trigonal ordered Ga₀.₅Al₀.₅As (space group P3m1, no. 156) / DFT (LDA) / bulk modulus 76 GPa
trigonal AgGaSeTe (space group P3m1, no. 156) / PET-MAD-S 1.6 (machine-learned potential) / bulk modulus 45 GPa
monoclinic GeSSe (space group C2, no. 5) / PET-OMAD-S (machine-learned potential) / bulk modulus 51 GPa
monoclinic PtPdFe₂ (space group C2/m, no. 12) / EAM (force field) / bulk modulus 189 GPa